Calculated properties

With DFT-r2SCAN, we obtain for an interfacial Ge dangling bond (Si₂Ge back-bonds) at SiO₂ on unstrained Si₀.₅Ge₀.₅(001) (0.5 Å into the Si0.5Ge0.5 from interface 2, total charge 0, reaction: Ge• + NH3 → Ge-NH2 + H) (remark: one path at one site in one model; the bonds that change differ from those named; the released atom ends up bonded, not free; not checked against measurements) a saddle-point energy relative to the neutral dangling bond and NH₃ at infinite separation of 0.90 eV and a final-state energy on the reaction path, measured from the unreacted neutral dangling bond and isolated NH₃ of 0.50 eV.